Computed values

| Formula | Symmetry | Method | Result |
|---|---|---|---|
| PtSbSe | No. 31 | r²SCAN | N(E) within ~0.2 eV of E_F 0.483 states/eV per atom; direction-averaged Drude plasma frequency 4.301 eV; ρ × λ (directional average) 15.94 10⁻¹⁶ Ω m² |
| Ru2CaSrP2 | No. 74 | HSE | N(E) within ~0.4 eV of E_F 0.394 states/eV per atom |